DFT results

compound & case & functional & Einstein wavenumber ν̃_E in the stiffest direction with the remaining atoms held fixed [cm-1] & Einstein wavenumber along the intermediate principal axis (all other atoms fixed) [cm-1] & Einstein-oscillator wavenumber ν̃_E for one atom vibrating along its axis of smallest force constant in an otherwise rigid lattice [cm-1] \\
\hline
elemental silicon (Si) & Bi–C defect pair ($\mathrm{Bi_{Si}}$–$\mathrm{C_{Si}}$), charge +1, C3v symmetry, atom: the defect's C, with 3 Si and 1 Bi as neighbours & r2SCAN & 581 & 581 & 469 \\